Compound  Symmetry  System  Functional  Result
LaMn2P2  I4/mmm  double counting: fixed, kelvin: 600  r²SCAN+DMFT at 600 K with a fixed double counting, paramagnetic  Eg (DMFT, paramagnetic) 0.0 eV; largest equal-time local moment ⟨m_z²⟩^(1/2) from dynamical mean-field theory (DMFT) 2.90 μB
Ti4PdCu  P4/mmm  double counting: fixed, bands: pbesol, kelvin: 600  PBEsol+DMFT at 600 K with a fixed double counting, paramagnetic  Eg (DMFT, paramagnetic) 0.0 eV; effective mass enhancement from dynamical mean-field theory 1.10; γ per formula unit (DMFT) 6.7 mJ/(mol K²); largest long-time local moment (z component, paramagnetic DMFT) 0.10 μB; largest equal-time local moment ⟨m_z²⟩^(1/2) from dynamical mean-field theory (DMFT) 1.67 μB